Computed values

- (100) LiF, ligand transfer F* + Sn(CH3)4 → CH3* + SnF(CH3)3, which hands CH3 to a top Li atom (originally bonded to 5 F), cell area 1.18 nm²: transition-state theory on rev-vdW-DF2//r2SCAN+rVV10 (remark: r2SCAN+rVV10 missed its lab check on barriers; a lower path may exist; the products lie above the transition state) log10 of the first-order rate constant in s⁻¹ for reaction of the adsorbed reactant at 150 °C -19.6, log10 of the first-order rate constant in s⁻¹ for reaction of the adsorbed reactant at 250 °C -13.5, log10 of the first-order rate constant in s⁻¹ for reaction of the adsorbed reactant at 350 °C -9.4
- bare β-Si3N4(0001), reaction AlMe2* → AlMe* + Me* (further dissociation; following AlMe3 → AlMe2* + Me*; the grafted Al is bonded to three N and one Si of the surface), simulation cell of area 1.50 nm²: transition-state theory on RPBE//r2SCAN+rVV10 (remark: not checked against measurements; a ligand had already left the adsorbed group, unlike in the equation; a lower path may exist; the starting fragment isn't quite the equation's) log₁₀(k/s⁻¹) for barrier crossing at 100 °C -4.1, log₁₀(k/s⁻¹) for barrier crossing at 200 °C -0.6, log₁₀(k/s⁻¹) for barrier crossing at 300 °C 1.6, log₁₀(k/s⁻¹) for barrier crossing at 400 °C 3.2
- H-covered Ge(110) surface, apart from the reacting sites, reaction SiH2CH3* + H* → SiH2* + CH4(g) (elimination from an adsorbed fragment; the group's CH3 leaves with the other site's H) at two bonded surface atoms (Ge-SiH2CH3 and Ge-H), surface supercell of 1.36 nm²: transition-state theory on r2SCAN+rVV10 (remark: not checked against measurements) log10 k (s⁻¹) for barrier crossing from the initial state of the path, 300 °C -8.8, log10 k (s⁻¹) for barrier crossing from the initial state of the path, 400 °C -5.5, log10 k (s⁻¹) for barrier crossing from the initial state of the path, 500 °C -3.1
- SiO<sub>2</sub> (amorphous, free surface OH: 1.4 nm⁻²), etch step (*O)3Si(OH) + H2O(g) + H2O(g) → (*O)2Si(OH)2 + *OH + H2O(g) (H2O breaking the Si-O back bond, with a second H2O as the proton's relay), Si center with Si-O distances of 1.62, 1.64, 1.64 and 1.66 Å before reaction, 1.66 Å bond cleaved, 1.45 nm² simulation cell: transition-state theory on HSE06-D3(BJ)//r2SCAN+rVV10 with a ωB97M-V cluster correction (remark: r2SCAN+rVV10 missed its lab check on barriers; a higher saddle may lie on the way; one patch of a glass that a learned potential made; one site of one small amorphous model; the barrier may be largely the molecule's release from another site; the surface is metastable, as it has a lower form) base-10 logarithm of the first-order rate constant in s⁻¹ for reaction of the adsorbed reactant at 25 °C -12.3, base-10 logarithm of the first-order rate constant in s⁻¹ for reaction of the adsorbed reactant at 250 °C -1.4, base-10 logarithm of the first-order rate constant in s⁻¹ for reaction of the adsorbed reactant at 600 °C 4.5
- Si(110):H, reaction H* + H* → H2(g) (recombinative desorption) at two top atoms that face each other across a trough (Si-H and Ge-H), surface supercell of 1.25 nm²: transition-state theory on RPBE//r2SCAN+rVV10 (remark: r2SCAN+rVV10 missed its lab check on barriers) log10 of the rate constant in s⁻¹ at 400 °C -0.2, log10 of the rate constant in s⁻¹ at 600 °C 3.2, log10 of the rate constant in s⁻¹ at 800 °C 5.4, log10 of the rate constant in s⁻¹ at 1000 °C 6.9
- Si(111), with one OH on each top Si atom, etch step (*Si)3Si(OH) + HF(g) + HF(g) → (*Si)3SiF + HF(g) + H2O(g) (HF replacing OH, with a second HF as the proton's relay), 1.15 nm² cell: transition-state theory on RPBE//r2SCAN+rVV10 (remark: r2SCAN+rVV10 missed its lab check on barriers; a higher saddle may lie on the way) base-10 logarithm of the first-order rate constant in s⁻¹ for reaction of the adsorbed reactant at 25 °C -7.3, base-10 logarithm of the first-order rate constant in s⁻¹ for reaction of the adsorbed reactant at 250 °C 1.3, base-10 logarithm of the first-order rate constant in s⁻¹ for reaction of the adsorbed reactant at 600 °C 5.9
- hydroxylated α-Al<sub>2</sub>O<sub>3</sub>(0001) slab carrying 15.3 bridging OH groups per square nanometre, reaction O-H* + O-B(OH)2* → (O)2B(OH)* + H2O (condensation; following O-H* + BCl3 → O-BCl2* + HCl and then O-BCl2* + H2O → O-BCl(OH)* + HCl and then O-BCl(OH)* + H2O → O-B(OH)2* + HCl; the grafted B is bonded to one O of the surface), simulation cell of area 1.37 nm²: transition-state theory on RPBE//r2SCAN+rVV10 (remark: not checked against measurements) log₁₀(k/s⁻¹) for barrier crossing at 100 °C -9.2, log₁₀(k/s⁻¹) for barrier crossing at 200 °C -4.6, log₁₀(k/s⁻¹) for barrier crossing at 300 °C -1.6, log₁₀(k/s⁻¹) for barrier crossing at 400 °C 0.5
- AlN(0001) with adsorbed H, reaction Ga(C2H5)3(g) + H* → Ga(C2H5)2* + C2H6(g) (exchange with a surface group; the molecule's C atom bonds to the surface group's H atom, and the rest of the molecule stays on the surface) at a surface Al atom, H on 3 of every 4 surface atoms, 1.00 nm² slab cell: transition-state theory on HSE06-D3(BJ)//r2SCAN+rVV10 (remark: not checked against measurements; a higher saddle may lie on the way; a lower path may exist; the saddle covers only a later part of the step) log10(k/s⁻¹) from an intermediate at 1100 °C 6.0, log10(k/s⁻¹) from an intermediate at 1350 °C 7.2, log10(k/s⁻¹) from an intermediate at 1600 °C 8.1
- bare Ag(111), reaction H2O → OH* + H* (dissociative adsorption), 1.15 nm² cell: transition-state theory on r2SCAN+rVV10 (remark: this method missed its lab check on barriers) log₁₀ of the first-order rate constant for reaction from the adsorbed state, in s⁻¹, at 300 °C -1.0, log₁₀ of the first-order rate constant for reaction from the adsorbed state, in s⁻¹, at 400 °C 0.9
- hydroxylated (111) surface of bixbyite-type Y<sub>2</sub>O<sub>3</sub>, bearing 3.1 bridging OH groups per square nanometre, reaction O-H* + ZnEt2 → O-ZnEt* + C2H6 (first ligand exchange), surface supercell of 1.94 nm²: transition-state theory on rev-vdW-DF2//r2SCAN+rVV10 (remark: r2SCAN+rVV10 missed its lab check on barriers) log₁₀ of the first-order rate constant for reaction from the adsorbed state, in s⁻¹, at 100 °C 1.6, log₁₀ of the first-order rate constant for reaction from the adsorbed state, in s⁻¹, at 200 °C 3.9, log₁₀ of the first-order rate constant for reaction from the adsorbed state, in s⁻¹, at 300 °C 5.5, log₁₀ of the first-order rate constant for reaction from the adsorbed state, in s⁻¹, at 400 °C 6.5
- H-passivated Si<sub>0.75</sub>Ge<sub>0.25</sub>(001)-2×1, except at the reaction site, reaction Ge2H6(g) → GeH3* + GeH3* (dissociative adsorption) at the two atoms of one dimer (bare Si and bare Si), surface supercell of 2.41 nm²: transition-state theory on rev-vdW-DF2//r2SCAN+rVV10 (remark: r2SCAN+rVV10 missed its lab check on barriers; a lower path may exist; a structure isn't fully relaxed; one random arrangement of the alloy) log₁₀ of the first-order rate constant for reaction from the adsorbed state, in s⁻¹, at 800 °C 9.6, log₁₀ of the first-order rate constant for reaction from the adsorbed state, in s⁻¹, at 1000 °C 10.2
- clean Si(001)-2×1, strained by −1.5% in its plane, reaction Ga (adatom) + Si (top layer) → Ga (top layer) + Si (adatom) (an adatom's exchange into the top layer), 2.29 nm² cell: transition-state theory on HSE06-D3(BJ)//r2SCAN+rVV10 (remark: not checked against measurements; its electronic state is in doubt) log10 of the rate constant in s⁻¹ at 400 °C -0.2, log10 of the rate constant in s⁻¹ at 600 °C 2.8, log10 of the rate constant in s⁻¹ at 800 °C 4.7, log10 of the rate constant in s⁻¹ at 1000 °C 6.0